First-principles data

formula  case  method  electronic DOS in a window of about ±0.2 eV centered on the Fermi energy [states/eV per atom]  spin polarization near the Fermi level [%]  max. atomic spin moment ms [Bohr magnetons]
orthorhombic Co₂Si  (110) surface plane, slab thickness = 7.3 Å  hybrid DFT (HSE06)  0.122  87.93  1.827